According to Boltzmann equation in r2SCAN, with P's mass set to 75, tetragonal ZnIn2SnP4 (I-42m, tetragonal) (temperature: 300, mass of: P, mass: 75.0) has a relative coherence contribution to the lattice thermal conductivity at 300 K (BTE, r2SCAN, one element's mass changed) of 0.70 %, a 4-phonon to total scattering rate ratio τ_4ph⁻¹/τ_tot⁻¹ for heat-carrying modes with one element's mass rescaled (phonon BTE, r2SCAN, 300 K) of 9.4 %, a mean free path above which phonons carry half of the heat at 300 K (Boltzmann transport equation, r²SCAN, altered mass for one element) of 307.4 nm, a r2SCAN phonon thermal conductivity in the a direction at 300 K from Boltzmann transport theory with one element's mass artificially altered of 20.99 W m⁻¹ K⁻¹, a b-direction κ_ph at 300 K from the Peierls–Boltzmann equation at the r²SCAN level, with one element assigned a different atomic mass of 20.99 W m⁻¹ K⁻¹ and a κ_L along c at 300 K (r2SCAN BTE, mass of one atomic species changed) of 21.21 W m⁻¹ K⁻¹.
At the Boltzmann equation in r2SCAN, with Ga's mass set to 27 level, monoclinic YGa3N4 (Cm, monoclinic) (temperature: 300, mass of: Ga, mass: 27.0) shows a relative coherence contribution to the lattice thermal conductivity at 300 K (BTE, r2SCAN, one element's mass changed) of 0.00 %, a 4-phonon to total scattering rate ratio τ_4ph⁻¹/τ_tot⁻¹ for heat-carrying modes with one element's mass rescaled (phonon BTE, r2SCAN, 300 K) of 2.0 %, a mean free path above which phonons carry half of the heat at 300 K (Boltzmann transport equation, r²SCAN, altered mass for one element) of 59.8 nm, a r2SCAN phonon thermal conductivity in the a direction at 300 K from Boltzmann transport theory with one element's mass artificially altered of 22.20 W m⁻¹ K⁻¹, a b-direction κ_ph at 300 K from the Peierls–Boltzmann equation at the r²SCAN level, with one element assigned a different atomic mass of 40.66 W m⁻¹ K⁻¹ and a κ_L along c at 300 K (r2SCAN BTE, mass of one atomic species changed) of 20.77 W m⁻¹ K⁻¹.
At the Boltzmann equation in r2SCAN, with Hf's mass set to 28 level, tetragonal HfSi2O6 (P42/mnm, tetragonal) (temperature: 300, grain: 20, mass of: Hf, mass: 28.0) shows a relative coherence contribution to the lattice thermal conductivity at 300 K (BTE, r2SCAN, one element's mass changed) of 12.25 %, a 4-phonon to total scattering rate ratio τ_4ph⁻¹/τ_tot⁻¹ for heat-carrying modes with one element's mass rescaled (phonon BTE, r2SCAN, 300 K) of 3.5 %, a mean free path above which phonons carry half of the heat at 300 K (Boltzmann transport equation, r²SCAN, altered mass for one element) of 9.5 nm, a r2SCAN phonon thermal conductivity in the a direction at 300 K from Boltzmann transport theory with one element's mass artificially altered of 10.00 W m⁻¹ K⁻¹, a b-direction κ_ph at 300 K from the Peierls–Boltzmann equation at the r²SCAN level, with one element assigned a different atomic mass of 10.00 W m⁻¹ K⁻¹ and a κ_L along c at 300 K (r2SCAN BTE, mass of one atomic species changed) of 13.72 W m⁻¹ K⁻¹.
According to Boltzmann equation in r2SCAN+rVV10, with Al's mass set to 69.7, chalcopyrite CuAlTe2 (temperature: 300, mass of: Al, mass: 69.7) has a relative coherence contribution to the lattice thermal conductivity at 300 K (BTE, r2SCAN, one element's mass changed) of 1.02 %, a 4-phonon to total scattering rate ratio τ_4ph⁻¹/τ_tot⁻¹ for heat-carrying modes with one element's mass rescaled (phonon BTE, r2SCAN, 300 K) of 16.9 %, a mean free path above which phonons carry half of the heat at 300 K (Boltzmann transport equation, r²SCAN, altered mass for one element) of 292.4 nm, a r2SCAN phonon thermal conductivity in the a direction at 300 K from Boltzmann transport theory with one element's mass artificially altered of 12.21 W m⁻¹ K⁻¹, a b-direction κ_ph at 300 K from the Peierls–Boltzmann equation at the r²SCAN level, with one element assigned a different atomic mass of 12.21 W m⁻¹ K⁻¹ and a κ_L along c at 300 K (r2SCAN BTE, mass of one atomic species changed) of 12.61 W m⁻¹ K⁻¹.
At the Boltzmann equation in r2SCAN, with Cd's mass set to 28 level, Sr6CdZr(BO3)6 (R-3) (temperature: 300, mass of: Cd, mass: 28.0) shows a relative coherence contribution to the lattice thermal conductivity at 300 K (BTE, r2SCAN, one element's mass changed) of 34.22 %, a 4-phonon to total scattering rate ratio τ_4ph⁻¹/τ_tot⁻¹ for heat-carrying modes with one element's mass rescaled (phonon BTE, r2SCAN, 300 K) of 12.6 %, a mean free path above which phonons carry half of the heat at 300 K (Boltzmann transport equation, r²SCAN, altered mass for one element) of 11.0 nm, a r2SCAN phonon thermal conductivity in the a direction at 300 K from Boltzmann transport theory with one element's mass artificially altered of 1.29 W m⁻¹ K⁻¹, a b-direction κ_ph at 300 K from the Peierls–Boltzmann equation at the r²SCAN level, with one element assigned a different atomic mass of 1.29 W m⁻¹ K⁻¹ and a κ_L along c at 300 K (r2SCAN BTE, mass of one atomic species changed) of 1.69 W m⁻¹ K⁻¹.
According to Boltzmann equation in r2SCAN, with Te's mass set to 79, tetragonal CuZn2GaTe4 (I-42m, tetragonal) (temperature: 300, mass of: Te, mass: 79.0) has a relative coherence contribution to the lattice thermal conductivity at 300 K (BTE, r2SCAN, one element's mass changed) of 1.53 %, a 4-phonon to total scattering rate ratio τ_4ph⁻¹/τ_tot⁻¹ for heat-carrying modes with one element's mass rescaled (phonon BTE, r2SCAN, 300 K) of 12.7 %, a mean free path above which phonons carry half of the heat at 300 K (Boltzmann transport equation, r²SCAN, altered mass for one element) of 171.2 nm, a r2SCAN phonon thermal conductivity in the a direction at 300 K from Boltzmann transport theory with one element's mass artificially altered of 9.80 W m⁻¹ K⁻¹, a b-direction κ_ph at 300 K from the Peierls–Boltzmann equation at the r²SCAN level, with one element assigned a different atomic mass of 9.80 W m⁻¹ K⁻¹ and a κ_L along c at 300 K (r2SCAN BTE, mass of one atomic species changed) of 10.15 W m⁻¹ K⁻¹.
At the Boltzmann equation in r2SCAN, with Sr's mass set to 137.3 level, hexagonal SrAl(BO3)F2 (P-62c, hexagonal) (temperature: 300, mass of: Sr, mass: 137.3) shows a relative coherence contribution to the lattice thermal conductivity at 300 K (BTE, r2SCAN, one element's mass changed) of 17.42 %, a 4-phonon to total scattering rate ratio τ_4ph⁻¹/τ_tot⁻¹ for heat-carrying modes with one element's mass rescaled (phonon BTE, r2SCAN, 300 K) of 16.5 %, a mean free path above which phonons carry half of the heat at 300 K (Boltzmann transport equation, r²SCAN, altered mass for one element) of 2.6 nm, a r2SCAN phonon thermal conductivity in the a direction at 300 K from Boltzmann transport theory with one element's mass artificially altered of 1.90 W m⁻¹ K⁻¹, a b-direction κ_ph at 300 K from the Peierls–Boltzmann equation at the r²SCAN level, with one element assigned a different atomic mass of 1.90 W m⁻¹ K⁻¹ and a κ_L along c at 300 K (r2SCAN BTE, mass of one atomic species changed) of 1.43 W m⁻¹ K⁻¹.
According to Boltzmann equation in r2SCAN+rVV10, with Cu's mass set to 107.9, chalcopyrite CuGaTe2 (temperature: 300, mass of: Cu, mass: 107.9) has a relative coherence contribution to the lattice thermal conductivity at 300 K (BTE, r2SCAN, one element's mass changed) of 1.33 %, a 4-phonon to total scattering rate ratio τ_4ph⁻¹/τ_tot⁻¹ for heat-carrying modes with one element's mass rescaled (phonon BTE, r2SCAN, 300 K) of 12.6 %, a mean free path above which phonons carry half of the heat at 300 K (Boltzmann transport equation, r²SCAN, altered mass for one element) of 249.1 nm, a r2SCAN phonon thermal conductivity in the a direction at 300 K from Boltzmann transport theory with one element's mass artificially altered of 7.79 W m⁻¹ K⁻¹, a b-direction κ_ph at 300 K from the Peierls–Boltzmann equation at the r²SCAN level, with one element assigned a different atomic mass of 7.79 W m⁻¹ K⁻¹ and a κ_L along c at 300 K (r2SCAN BTE, mass of one atomic species changed) of 7.97 W m⁻¹ K⁻¹.
At the Boltzmann equation in r2SCAN+rVV10, with Be's mass set to 65.4 level, LiGaGe-type LiBeSb (P63mc, hexagonal) (temperature: 300, grain: 20, mass of: Be, mass: 65.4) shows a relative coherence contribution to the lattice thermal conductivity at 300 K (BTE, r2SCAN, one element's mass changed) of 1.90 %, a 4-phonon to total scattering rate ratio τ_4ph⁻¹/τ_tot⁻¹ for heat-carrying modes with one element's mass rescaled (phonon BTE, r2SCAN, 300 K) of 9.0 %, a mean free path above which phonons carry half of the heat at 300 K (Boltzmann transport equation, r²SCAN, altered mass for one element) of 16.9 nm, a r2SCAN phonon thermal conductivity in the a direction at 300 K from Boltzmann transport theory with one element's mass artificially altered of 5.37 W m⁻¹ K⁻¹, a b-direction κ_ph at 300 K from the Peierls–Boltzmann equation at the r²SCAN level, with one element assigned a different atomic mass of 5.37 W m⁻¹ K⁻¹ and a κ_L along c at 300 K (r2SCAN BTE, mass of one atomic species changed) of 6.31 W m⁻¹ K⁻¹.
According to Boltzmann equation in r2SCAN+rVV10, with Te's mass set to 79, Bi2TeS2 (R-3m) (temperature: 300, mass of: Te, mass: 79.0) has a relative coherence contribution to the lattice thermal conductivity at 300 K (BTE, r2SCAN, one element's mass changed) of 9.36 %, a 4-phonon to total scattering rate ratio τ_4ph⁻¹/τ_tot⁻¹ for heat-carrying modes with one element's mass rescaled (phonon BTE, r2SCAN, 300 K) of 9.2 %, a mean free path above which phonons carry half of the heat at 300 K (Boltzmann transport equation, r²SCAN, altered mass for one element) of 18.7 nm, a r2SCAN phonon thermal conductivity in the a direction at 300 K from Boltzmann transport theory with one element's mass artificially altered of 2.36 W m⁻¹ K⁻¹, a b-direction κ_ph at 300 K from the Peierls–Boltzmann equation at the r²SCAN level, with one element assigned a different atomic mass of 2.36 W m⁻¹ K⁻¹ and a κ_L along c at 300 K (r2SCAN BTE, mass of one atomic species changed) of 0.77 W m⁻¹ K⁻¹.
At the Boltzmann equation in r2SCAN, with Ta's mass set to 28 level, sulvanite-type Cu3TaTe4 (temperature: 300, mass of: Ta, mass: 28.0) shows a relative coherence contribution to the lattice thermal conductivity at 300 K (BTE, r2SCAN, one element's mass changed) of 1.12 %, a 4-phonon to total scattering rate ratio τ_4ph⁻¹/τ_tot⁻¹ for heat-carrying modes with one element's mass rescaled (phonon BTE, r2SCAN, 300 K) of 10.1 %, a mean free path above which phonons carry half of the heat at 300 K (Boltzmann transport equation, r²SCAN, altered mass for one element) of 75.0 nm, a r2SCAN phonon thermal conductivity in the a direction at 300 K from Boltzmann transport theory with one element's mass artificially altered of 4.88 W m⁻¹ K⁻¹, a b-direction κ_ph at 300 K from the Peierls–Boltzmann equation at the r²SCAN level, with one element assigned a different atomic mass of 4.88 W m⁻¹ K⁻¹ and a κ_L along c at 300 K (r2SCAN BTE, mass of one atomic species changed) of 4.88 W m⁻¹ K⁻¹.
According to Boltzmann equation in r2SCAN+rVV10, with In's mass set to 69.7, tetragonal CdIn2Se4 (I-42m, tetragonal) (temperature: 300, mass of: In, mass: 69.7) has a relative coherence contribution to the lattice thermal conductivity at 300 K (BTE, r2SCAN, one element's mass changed) of 2.09 %, a 4-phonon to total scattering rate ratio τ_4ph⁻¹/τ_tot⁻¹ for heat-carrying modes with one element's mass rescaled (phonon BTE, r2SCAN, 300 K) of 12.1 %, a mean free path above which phonons carry half of the heat at 300 K (Boltzmann transport equation, r²SCAN, altered mass for one element) of 46.4 nm, a r2SCAN phonon thermal conductivity in the a direction at 300 K from Boltzmann transport theory with one element's mass artificially altered of 4.80 W m⁻¹ K⁻¹, a b-direction κ_ph at 300 K from the Peierls–Boltzmann equation at the r²SCAN level, with one element assigned a different atomic mass of 4.80 W m⁻¹ K⁻¹ and a κ_L along c at 300 K (r2SCAN BTE, mass of one atomic species changed) of 3.29 W m⁻¹ K⁻¹.
At the Boltzmann equation in r2SCAN, with In's mass set to 27 level, trigonal InAl2F9 (P-3c1, trigonal) (temperature: 300, grain: 20, mass of: In, mass: 27.0) shows a relative coherence contribution to the lattice thermal conductivity at 300 K (BTE, r2SCAN, one element's mass changed) of 14.14 %, a 4-phonon to total scattering rate ratio τ_4ph⁻¹/τ_tot⁻¹ for heat-carrying modes with one element's mass rescaled (phonon BTE, r2SCAN, 300 K) of 10.1 %, a mean free path above which phonons carry half of the heat at 300 K (Boltzmann transport equation, r²SCAN, altered mass for one element) of 19.3 nm, a r2SCAN phonon thermal conductivity in the a direction at 300 K from Boltzmann transport theory with one element's mass artificially altered of 5.37 W m⁻¹ K⁻¹, a b-direction κ_ph at 300 K from the Peierls–Boltzmann equation at the r²SCAN level, with one element assigned a different atomic mass of 5.37 W m⁻¹ K⁻¹ and a κ_L along c at 300 K (r2SCAN BTE, mass of one atomic species changed) of 8.94 W m⁻¹ K⁻¹.
At the Boltzmann equation in r2SCAN, with Al's mass set to 69.7 level, tetragonal Al2SnTe (I-42d, tetragonal) (temperature: 300, mass of: Al, mass: 69.7) shows a relative coherence contribution to the lattice thermal conductivity at 300 K (BTE, r2SCAN, one element's mass changed) of 1.08 %, a 4-phonon to total scattering rate ratio τ_4ph⁻¹/τ_tot⁻¹ for heat-carrying modes with one element's mass rescaled (phonon BTE, r2SCAN, 300 K) of 12.0 %, a mean free path above which phonons carry half of the heat at 300 K (Boltzmann transport equation, r²SCAN, altered mass for one element) of 175.8 nm, a r2SCAN phonon thermal conductivity in the a direction at 300 K from Boltzmann transport theory with one element's mass artificially altered of 12.36 W m⁻¹ K⁻¹, a b-direction κ_ph at 300 K from the Peierls–Boltzmann equation at the r²SCAN level, with one element assigned a different atomic mass of 12.36 W m⁻¹ K⁻¹ and a κ_L along c at 300 K (r2SCAN BTE, mass of one atomic species changed) of 11.06 W m⁻¹ K⁻¹.
At the Boltzmann equation in r2SCAN, with Al's mass set to 69 level, orthorhombic ZnAl2GeN4 (Pmn21, orthorhombic) (temperature: 300, mass of: Al, mass: 69.0) shows a relative coherence contribution to the lattice thermal conductivity at 300 K (BTE, r2SCAN, one element's mass changed) of 0.20 %, a 4-phonon to total scattering rate ratio τ_4ph⁻¹/τ_tot⁻¹ for heat-carrying modes with one element's mass rescaled (phonon BTE, r2SCAN, 300 K) of 3.2 %, a mean free path above which phonons carry half of the heat at 300 K (Boltzmann transport equation, r²SCAN, altered mass for one element) of 556.0 nm, a r2SCAN phonon thermal conductivity in the a direction at 300 K from Boltzmann transport theory with one element's mass artificially altered of 91.34 W m⁻¹ K⁻¹, a b-direction κ_ph at 300 K from the Peierls–Boltzmann equation at the r²SCAN level, with one element assigned a different atomic mass of 91.79 W m⁻¹ K⁻¹ and a κ_L along c at 300 K (r2SCAN BTE, mass of one atomic species changed) of 101.88 W m⁻¹ K⁻¹.
According to Boltzmann equation in r2SCAN, with Ga's mass set to 102.9, Rh2O3(II)-type Ga2O3 (temperature: 300, grain: 20, mass of: Ga, mass: 102.9) has a relative coherence contribution to the lattice thermal conductivity at 300 K (BTE, r2SCAN, one element's mass changed) of 7.00 %, a 4-phonon to total scattering rate ratio τ_4ph⁻¹/τ_tot⁻¹ for heat-carrying modes with one element's mass rescaled (phonon BTE, r2SCAN, 300 K) of 4.0 %, a mean free path above which phonons carry half of the heat at 300 K (Boltzmann transport equation, r²SCAN, altered mass for one element) of 39.7 nm, a r2SCAN phonon thermal conductivity in the a direction at 300 K from Boltzmann transport theory with one element's mass artificially altered of 8.76 W m⁻¹ K⁻¹, a b-direction κ_ph at 300 K from the Peierls–Boltzmann equation at the r²SCAN level, with one element assigned a different atomic mass of 9.53 W m⁻¹ K⁻¹ and a κ_L along c at 300 K (r2SCAN BTE, mass of one atomic species changed) of 8.42 W m⁻¹ K⁻¹.